DFT results

Cl dopant at the O site of amorphous Ga-Zn-O with cation ratio Ga:Zn = 1:5, O site originally coordinated by Ga (1.84 Å) and three Zn (1.96, 2.06 and 2.15 Å) | r²SCAN (remark: a learned potential made the glass; not checked against measurements; one site in one model) | Fermi level, counted upwards from the conduction band minimum, at which the ion takes two electrons and parts into a neutral O vacancy and a distant ion (charge +1): 0.07 eV
substitutional fluorine impurity (F_O) in amorphous In-Ga-Zn-O of composition In:Ga:Zn = 3:1:1, in place of an O atom that had two Ga neighbors at 1.85 and 1.95 Å and one In neighbor at 2.16 Å | HISS (remark: a learned potential made the glass; not checked against measurements; one site in one model) | Fermi level, counted upwards from the conduction band minimum, at which the ion takes two electrons and parts into a neutral O vacancy and a distant ion (charge +1): 1.04 eV
O-site F dopant in a-In2O3, avg. over sites | HISS (remark: a learned potential made the glass; not checked against measurements; the sites that gave a value needn't be typical; some of the neutral vacancies are shallow in r2SCAN, and may ionise in a larger cell) | Fermi level, counted upwards from the conduction band minimum, at which the ion takes two electrons and parts into a neutral O vacancy and a distant ion (charge +1): 0.60 eV
F dopant at the O site of amorphous In-Zn-O with cation ratio In:Zn = 5:1, O site originally coordinated by three In atoms at 2.06, 2.13 and 2.24 Å | HISS (remark: a learned potential made the glass; not checked against measurements; one site in one model) | Fermi level, counted upwards from the conduction band minimum, at which the ion takes two electrons and parts into a neutral O vacancy and a distant ion (charge +1): 0.59 eV
substitutional chlorine impurity (Cl_O) in amorphous In-Ga-Zn-O of composition In:Ga:Zn = 2:1:1, on a host O site, original nearest neighbours Zn (1.99 Å), Zn (2.02 Å), In (2.15 Å) and In (2.17 Å) | HSE (remark: a learned potential made the glass; not checked against measurements; one site in one model) | Fermi level, counted upwards from the conduction band minimum, at which the ion takes two electrons and parts into a neutral O vacancy and a distant ion (charge +1): 0.20 eV
substitutional chlorine impurity (Cl_O) in amorphous In-Ga-Zn-O of composition In:Ga:Zn = 4:2:3, O site originally coordinated by three In atoms at 2.05, 2.10 and 2.11 Å | r²SCAN (remark: a learned potential made the glass; not checked against measurements; one site in one model; includes a lasting rearrangement of the glass) | Fermi level, counted upwards from the conduction band minimum, at which the ion takes two electrons and parts into a neutral O vacancy and a distant ion (charge +1): 0.85 eV
F dopant at the O site of amorphous In-Zn-O with cation ratio In:Zn = 2:1, substituting an O whose pristine bonds were Zn 1.87 Å, In 2.04 Å, Zn 2.05 Å | DD-PBE0 (remark: a learned potential made the glass; not checked against measurements; one site in one model; a lower form exists) | Fermi level, counted upwards from the conduction band minimum, at which the ion takes two electrons and parts into a neutral O vacancy and a distant ion (charge +1): 0.47 eV
F on O's site in amorphous InGaZnO4 of low density (5.24 g/cm³), at an O site originally bonded to Ga at 1.86 Å, Ga at 1.88 Å, Zn at 2.04 Å | r²SCAN (remark: a learned potential made the glass; not checked against measurements; one site in one model; a lower form exists) | Fermi level, counted upwards from the conduction band minimum, at which the ion takes two electrons and parts into a neutral O vacancy and a distant ion (charge +1): 0.82 eV
F on O's site in amorphous In-Ga oxide (In:Ga = 3:1), at an O site originally bonded to Ga at 1.89 Å, Ga at 1.98 Å, In at 2.15 Å, In at 2.45 Å | r²SCAN (remark: a learned potential made the glass; not checked against measurements; one site in one model; includes a lasting rearrangement of the glass) | Fermi level, counted upwards from the conduction band minimum, at which the ion takes two electrons and parts into a neutral O vacancy and a distant ion (charge +1): 1.32 eV
F on O's site in amorphous In-Ga-Zn oxide (In:Ga:Zn = 1:1:2), at an O site originally bonded to Ga at 1.79 Å, Ga at 1.85 Å, Zn at 1.94 Å | r²SCAN (remark: a learned potential made the glass; not checked against measurements; one site in one model; it settled at another place or with other bonds) | Fermi level, counted upwards from the conduction band minimum, at which the ion takes two electrons and parts into a neutral O vacancy and a distant ion (charge +1): 0.33 eV
Cl dopant at the O site of amorphous In-Zn-O with cation ratio In:Zn = 1:3, O site, first-shell Zn at 1.92, 1.96, 1.99 and 2.02 Å in the undefected cell | DD-PBE0 (remark: a learned potential made the glass; not checked against measurements; one site in one model) | Fermi level, counted upwards from the conduction band minimum, at which the ion takes two electrons and parts into a neutral O vacancy and a distant ion (charge +1): 0.91 eV
F dopant at the O site of amorphous In-Ga-O with cation ratio In:Ga = 2:1, O site originally coordinated by Ga (1.83 Å) and two In (2.03 and 2.11 Å) | HSE06 (relaxed in HSE06) (remark: a learned potential made the glass; not checked against measurements; one site in one model) | Fermi level, counted upwards from the conduction band minimum, at which the ion takes two electrons and parts into a neutral O vacancy and a distant ion (charge +1): 0.79 eV
F dopant at the O site of amorphous Ga-Zn-O with cation ratio Ga:Zn = 1:1, O site originally coordinated by three Ga atoms at 1.85, 1.86 and 1.87 Å | HISS (remark: a learned potential made the glass; not checked against measurements; one site in one model) | Fermi level, counted upwards from the conduction band minimum, at which the ion takes two electrons and parts into a neutral O vacancy and a distant ion (charge +1): -0.69 eV